Simulation summary

Q: What does HSE give for a 2D slab of TiS2?
A: The calculated energy band gap is 0.52 eV.

Task: estimate the BLYP result for B2 CoAl (at p = 2.5 GPa).
Answer: calculated energy band gap 0.00 eV
Experimentally, CoAl (Pm-3m) at ambient pressure has a band gap of 0 eV (metallic, no gap).